Simulation summary

When SnPd4Ti3 (Pmma) is calculated with r2SCAN meta-GGA, the average QTAIM atomic volume of Ti is 10.8 Å^3, the average QTAIM atomic volume of Pd is 19.4 Å^3 and the average QTAIM atomic volume of Sn is 18.3 Å^3.